Computed values

[ωB97M-V/SMD//B3LYP-D4] first intermediate in the aqueous cleavage of the Ge-Ge bond of GeH2(GeH3)-GeH3 (a cluster model of germanium) by F⁻, 4 further explicit waters, etchant at 1 mol/L, direct path with no adduct; at this point: with the bond broken and a new group on the center: Ge-Ge WBO (bond to leaving group) = 0.08, intrinsic atomic orbital (IAO) charge on the Ge center = 0.67 e, IAO charge on the leaving Ge = -0.34 e, Wiberg bond index of the newly formed Ge–F bond = 0.48